Computed values

1. Al(CH3)2BrCl* + ZrBr3* → Zr(CH3)Br3* + Al(CH3)BrCl* over Al-terminated ZrAl3(110) in the D0_23 structure: optB88-vdW//rev-vdW-DF2 (remark: this method puts whole depositions too far uphill) ΔEr (each adsorbed species calculated separately) -0.77 eV
2. the reaction N2H4* → 2 NH2* on Mo(321) precovered with 2.4 (Cp) per nm², 1.67 nm² cell: optB88-vdW//rev-vdW-DF2 (remark: not checked against measurements; the layer rearranges into a lower form than its reference; the layer has a lower arrangement that the search missed) ΔEr (each adsorbed species calculated separately) -3.20 eV
3. dissociation of adsorbed HCOOH into adsorbed CHOH and O on Pt(111): RPBE//rev-vdW-DF2 (remark: not checked against measurements) ΔEr (each adsorbed species calculated separately) 1.07 eV
4. the reaction CH3CCH* → CH2CCH* + H* on Si/Ti-terminated C54-TiSi2(131) (axes a < b < c): r2SCAN+rVV10//rev-vdW-DF2 (remark: not checked against measurements) ΔEr (each adsorbed species calculated separately) 0.20 eV